Calculated properties

- reaction Ni(CH3N(CH3)CH2C(CH3)O)* → Ni* + CH3N(CH3)CH2C(CH3)O* on Ni-terminated δ-Ni2Si(100) (axes b < a < c): RPBE//rev-vdW-DF2 (remark: no saddle, as the path falls straight to the products) energy of the proposed path's top above the adsorbed reactant 0.27 eV